First-principles data

Stillinger-Weber (force field) gives the ordered Cd0.6Hg0.4Se0.2Te0.8(11-20) surface (R3m, #160) (9.1 Å thick film) an E_surf of 0.5 J m⁻².
SOGGA predicts that Au5Ag2In3 (C2/c) (remark: doubtful: it includes the strain energy of another functional's geometry) has an E_f of -0.1 eV atom⁻¹.
RPA@PBEsol gives the Ti-Ni-Co compound TiNiCo6 (Fm-3m, #225) (remark: doubtful: it includes the strain energy of another functional's geometry) a mixing energy relative to TiCo3 and NiCo3 in the Pm-3m structure of 23.29 meV/atom.
DFT (r2SCAN) gives kesterite Cu2ZnSiS4 (I-4, #82) an effective mass of electrons of 0.25 m0.
r2SCAN+D3(BJ) gives P substituting for Se (site 3 of 5) in W4Se5Te3 (P3m1) (20% P) a length of lattice vector a of 3.384 Å, a c-axis length of 26.62 Å, an average distance from the dopant site to its 3 nearest neighbors of 2.393 Å and a volume change per atom of -1.234 %.
DFT (PBEsol) gives a Ru_Pd center in L12 FePd3 (1-in-24 replacement) a length of lattice vector a of 3.822 Å, an average distance from the dopant site to its 12 nearest neighbors of 2.682 Å and a volume change per atom of -0.290 %.
DFT (r2SCAN) predicts that the (100) facet of Ir-Pt compound Ir2Pt (I4/mmm, #139) (6.8 Å thick film) has a mean density of states in a window of roughly ±0.2 eV centred on EF of 1.462 states/eV per atom.
HSEsol gives Mg5ZnO6 (P-4m2) a theoretical lowest direct bandgap of 3.958 eV.
r2SCAN+rVV10 predicts that a neutral Va_Ti center in 3R-LiTiS2 (pure-element reservoirs, 52-atom supercell) has a defect formation energy of 3.0 eV.
DFT (r2SCAN) gives a Ga_B center in Mg2BeRh5B2 (magnesium beryllium rhodium boride) (P4/mbm, #127) (1-in-8 replacement) a mean density of states in a window of roughly ±0.4 eV centred on EF of 0.321 states/eV per atom.
r2SCAN+rVV10 predicts that the (11-20) facet of Ni-Ag-Cu compound NiAgCu3 (R3m, #160) (3.9 Å thick film) (remark: doubtful) has a mean density of states in a window of roughly ±0.2 eV centred on EF of 0.528 states/eV per atom and a spin polarization near the Fermi level of -28.65 %.
r2SCAN+D3(BJ)-ATM predicts that Sc5GeS4 (I4/m, #87) has a cell volume per atom of 18 A^3/atom.